Calculated properties

Task: estimate the r2SCAN+rVV10 result for P63/mmc Ho(0001) on C2/m HgCdO2(100) (remark: this method failed a lab check: work of separation).
Answer: work of separation (WoS) 4.68 J m-2

Q: What does r2SCAN+rVV10 give for hexagonal ZrNi₃(0001)/hexagonal FeSn(0001)?
A: The work of separation (WoS) is 3.94 J m-2, the shortest nearest-neighbour distance across the interface is 2.55 Å and the Φ(ZrNi₃) − Φ(FeSn) is -0.07 eV.